| compound | space group | case | method | remark | result |
|---|---|---|---|---|---|
| gaseous CH3CH(CH3)NCHCH3 | - | 10 Pa in 100 Pa of N2 | unimolecular rate theory on ωB97M-V//PBE0-D3(BJ) | this method missed its lab check on main-group rates; faster routes may be missing | log₁₀ k_uni,tot (s⁻¹), upper bound for one-step decomposition at T = 100 °C -23.1; log₁₀ k_uni,tot (s⁻¹), upper bound for one-step decomposition at T = 200 °C -13.9; log₁₀ k_uni,tot (s⁻¹), upper bound for one-step decomposition at T = 300 °C -8.0; log₁₀ k_uni,tot (s⁻¹), upper bound for one-step decomposition at T = 400 °C -3.8; lower bound on decomposition temperature T_dec, defined by a total one-step unimolecular rate of 0.01 s⁻¹ 455 °C |
| gaseous MoCp(NH2)2 | - | name: diamido(cyclopentadienyl)molybdenum | ωB97M-V without VV10//ωB97X-D3(BJ) | not checked against measurements; a ground state's spin is unsure | average static electronic dipole polarizability 17.1 Å³ |
| RhH(CO)₃ + SiH₂Cl₂ → RhH₂(SiHCl₂)(CO)₃ (gas phase, oxidative addition) | - | - | collision-limit rate theory on PBE0-D3(BJ)//ωB97X-D3(BJ) | the same calculation in ωB97M-V missed its lab check on rates; no saddle was found, and the real rate may be far lower; may be far slower at low pressure | log10 rate constant (upper bound, cm3 molecule-1 s-1, 100 °C, high-P limit) -9.6; log10 rate constant (upper bound, cm3 molecule-1 s-1, 200 °C, high-P limit) -9.5; log10 rate constant (upper bound, cm3 molecule-1 s-1, 300 °C, high-P limit) -9.5; log10 rate constant (upper bound, cm3 molecule-1 s-1, 400 °C, high-P limit) -9.8 |
| gaseous MoCl2(NMe2)⁻ | - | quintet, anion of: dichloro(dimethylamido)molybdenum | ωB97M-V//ωB97X-D3(BJ) | - | spin-state splitting E_triplet − E_quintet (no ZPE) 0.37 eV |
| Cu2O(100) with 5.6 bridging OH per nm² (a model of copper's native oxide) | - | reaction OH* + aniline → NHPh* + H2O, 1.43 nm² cell, gas at 10 Pa | transition-state theory on HSE06-D3(BJ)//r2SCAN+rVV10 | r2SCAN+rVV10 missed its lab check on sticking probabilities | log10(net TOF / s⁻¹) at 150 °C, without competing reactions 1.0; log10(net TOF / s⁻¹) at 250 °C, without competing reactions 0.6; log10(net TOF / s⁻¹) at 350 °C, without competing reactions 0.4; log10(net TOF / s⁻¹) at 450 °C, without competing reactions 0.2 |
| gaseous B(SH)2 | - | name: bis(sulfanyl)boron | ωB97M-V//ωB97X-D3(BJ) | not checked against measurements | vertical ionization potential 7.95 eV; adiabatic ionization potential 6.81 eV; vertical electron affinity (VEA) 0.59 eV; electron affinity (adiabatic) 1.15 eV; anion vertical detachment energy 1.61 eV |
| In-Ga-Zn oxide (amorphous, 1:1:2 metal atomic ratio) | - | O atom (bonded to 1 In, 1 Ga and 2 Zn at 1.86 to 2.26 Å), defect-free, quenched sample 1 | r2SCAN with semicore states | such values missed their lab check; a learned potential made the glass | ¹⁷O QCC (C_Q) 1.80 MHz |
| atomic H coadsorbed with 10.1 preadsorbed O atoms per nm² on Ru(0001) | - | 1.59 nm² cell | rev-vdW-DF2 | - | shortest interfacial H–Ru bond, adsorbate H to surface Ru 1.89 Å |
| rock-salt MgO supercell with 4 of its 16 Mg atoms replaced by Be | - | one quasi-random cell, stress-free | GGA-PBEsol | not checked against measurements | formation energy from 0.75 MgO (rock salt) + 0.25 BeO (wurtzite) 286.5 meV per formula unit |
| clean RuAl(110) | - | C atom (bonded to 3 H and Si; one of 6 alike) of intact adsorbed SiMe3(NHSiMe3), coverage 1.00 per nm² | PBEsol ΔSCF on r2SCAN+rVV10 geometries | its lab check passed, but had no case like this; at best metastable, as a reacted form is lower; the hole is probably overscreened in this small cell; a charge-transfer final state, so the main line may lie higher | EB(C 1s) (EF = 0, calibrated to one experimental line) 284.91 eV |
| aqueous cleavage of the Ge-H bond of GeH(GeH3)2-H (a cluster model of germanium) by F⁻ with NH4⁺ | - | 3 further explicit waters, etchant at 1 mol/L, its parts already together, direct path with no adduct | PBE0-D3(BJ)/SMD//B3LYP-D4 | this method missed its lab check; the change with temperature is unreliable; ωB97M-V's barriers for Ge and SiGe are far above those from measured etch rates | log₁₀(k_TST/s⁻¹) per bond (80 °C, [preassociated etchant] = 1 M) -9.4 |
| step H₂O* + Cl* → HCl* + OH* on TaSi₂(101̄2) with Si termination | - | - | rev-vdW-DF2 | this method missed its lab check | activation energy relative to the separately adsorbed reactants 0.55 eV |
| rutile TiO2 with 1 Sn for Ti in 8 formula units | - | (101) film clamped to the lattice of IrO2, space group P-1, the ideal rutile cell's axes, single domain at 0 K and fixed strain | LDA | the same calculation in r2SCAN+rVV10 missed its lab check; for one orientation of the dopants; undoped rutile TiO2 comes out much too soft | minimum principal static relative permittivity 132; intermediate principal value of the static permittivity tensor 144; static dielectric constant εs (largest principal component) 396 |
| In-Ga-Zn oxide (amorphous, 1:3:6 metal atomic ratio) | - | Zn atom (bonded to 4 O; 3.03 Å from the defect) at interstitial H (charge -1; as H on metal; nearest metals Zn at 1.6 Å, Ga at 2.4 Å, Zn at 2.8 Å, Zn at 2.9 Å and Zn at 3.0 Å) | r²SCAN | not checked against measurements; a learned potential made the glass; usually not the lowest form at this charge; without the cell's charged background, about 0.2 eV higher per unit of positive charge; with the core hole its sign may differ | initial-state Zn 1s core-level binding energy shift relative to the Zn average in the defect-free film 0.30 eV; defect-induced initial-state shift in the Zn 1s binding energy of the same atom -0.06 eV |
| gaseous CF3SO3H | - | name: trifluoromethanesulfonic acid | r2SCAN-D4//ωB97X-D3(BJ) | - | adiabatic ionization potential 11.01 eV |
| In-Ga-Zn oxide (amorphous, 5:1:6 metal atomic ratio) | - | O atom (bonded to 3 In and 1 Zn at 1.99 to 2.31 Å), defect-free, quenched sample 2 | LAK on r2SCAN geometries | such values missed their lab check; a learned potential made the glass | ¹⁷O QCC (C_Q) -2.45 MHz |
| hexagonal CdS | - | Ni at an interstitial site | r2SCAN+rVV10 | - | nearest-neighbor Ni-S distance (charge state +2) 2.27 Å; nearest-neighbor Ni-S distance (charge state +1) 2.25 Å |
| amorphous SiO₂ with 4.1 OH groups/nm² | - | surface O atom (bonded to H and Si, and to Hf of the adsorbate; 0.3 Å below the adsorbate-free surface's top heavy atom) beside the adsorbed product of the step (O)2HfCl2* + H2O → (O)2HfCl(OH)* + HCl (earlier: HfCl4 binds at O-H and loses Cl as HCl, then the grafted group loses Cl as HCl to another O-H), coverage 0.69 per nm² | r2SCAN ΔSCF on r2SCAN+rVV10 geometries | its lab check passed, but had no case like this; one small patch, and a learned potential made the glass; the surface is metastable, as it has a lower form; the product may have lower forms | O 1s BE (vs. E_vac of the adsorbate-free surface, one-point calibration to experiment) 539.84 eV; O 1s core-level shift with respect to the substrate line 1.63 eV; initial-state contribution to the O 1s core-level shift relative to the substrate peak 1.37 eV; final-state contribution to the O 1s core-level shift relative to the substrate peak 0.26 eV |
| NiRhP | P4/nmm | r2SCAN structure | GGA-PBEsol | - | Fermi velocity averaged over the Fermi surface 6.31 ×10⁵ m/s |
| vacant oxygen site near the boundary between amorphous Al₂O₃ and the (2̄01) face of β-phase Ga₂O₃ | - | 2.6 Å into the amorphous Al2O3 from interface 2, at a site bonded to 3 Al | HISS | one site in one model; shallow levels aren't counted; includes a wider rearrangement of the stack; a lower structure may be missing | stable charge with the Fermi level at the VBM of β-Ga2O3 2 e; stable charge with the Fermi level at the CBM of β-Ga2O3 0.00 e |
| In-Ga-Zn oxide (amorphous, 10:1:1 metal atomic ratio) | - | O atom (of a hydroxyl; neighbours In at 2.23 Å (which has 6 O), In at 2.35 Å (6 O), In at 2.41 Å (6 O); H at 0.971 Å; 0.97 Å from the defect) at interstitial H (charge +1; as a hydroxyl; nearest metals In at 2.5 Å, In at 2.6 Å, In at 2.6 Å, In at 2.9 Å and In at 3.1 Å), 1 eV broadening, energy scale calibrated to ZnO's measured peak | r2SCAN with half a core hole | such values missed their lab check; a learned potential made the glass | onset energy of the oxygen K-edge NEXAFS spectrum at the 0.25 Mb level 533.35 eV; normalized first moment of the O K-edge XAS spectrum over 528–548 eV 539.56 eV; energy position of peak 1 of 2 in the O K-edge X-ray absorption near-edge structure 536.3 eV; O K-edge absorption peak energy (2nd of 2 peaks) 538.8 eV |
| H-covered Si(001)-2×1, with one Ge atom just under the site | - | reaction Si2H6(g) + H* → SiH3* + SiH4(g) (exchange with a surface group; the molecule's Si atom gives one of its own H atoms to the leaving group, and takes the surface's) at a surface Si atom, 2.36 nm² cell | HSE06-D3(BJ)//r2SCAN+rVV10 | not checked against measurements | E_ads of the unreacted molecule (negative = bound) -0.53 eV; energy change on going from the separated reactants to the separated products -0.39 eV; reaction energy from separated reactants to adsorbed products, before desorption -0.59 eV; E_des of the gaseous product 0.20 eV |
| low-density non-crystalline InGaZnO₄ (mass density 5.24 g/cm³) | - | O atom (of a hydroxyl; neighbours Ga at 2.02 Å (which has 5 O), In at 2.06 Å (5 O); H at 0.981 Å; 0.98 Å from the defect) at interstitial H (charge +1; as a hydroxyl; nearest metals Ga at 2.5 Å, Ga at 2.6 Å, Zn at 2.6 Å, In at 2.7 Å and Ga at 2.9 Å), 1 eV broadening, energy scale calibrated to ZnO's measured peak | LAK with a full core hole on r2SCAN geometries | not checked against measurements; a learned potential made the glass | O K-edge peak absorption cross section (single peak) 1.07 Mb |
| bare TiN(100) surface versus an amorphous SiO₂ surface with 4.1 OH per nm² | - | initial uptake of bis(cyclopentadienyl)ruthenium after the inhibitor bis(dimethylamino)dimethylsilane (100 Pa; a full layer wherever it stays), precursor at 10 Pa | transition-state theory on optB88-vdW//r2SCAN+rVV10 (no better than guessing on published processes) | r2SCAN+rVV10 missed its lab check on sticking probabilities; first steps on ideal surfaces, not a film's selectivity; one patch of a glass that a learned potential made; the limits are for a further step that takes 1 s or no time; the slab has a lower form; this approach missed its lab check on selectivity; uptake on SiO2 may be too high; uptake on TiN(100) is rough | lower bound of log10 of the TiN(100)-to-SiO₂ uptake-rate ratio at 150 °C 6.1; lower bound of log10 of the TiN(100)-to-SiO₂ uptake-rate ratio at 250 °C 4.3; lower bound of log10 of the TiN(100)-to-SiO₂ uptake-rate ratio at 350 °C 7.5; upper-bound log10 uptake-rate ratio TiN(100)/SiO₂ at 150 °C 9.1; upper-bound log10 uptake-rate ratio TiN(100)/SiO₂ at 250 °C 6.7; upper-bound log10 uptake-rate ratio TiN(100)/SiO₂ at 350 °C 10.5 |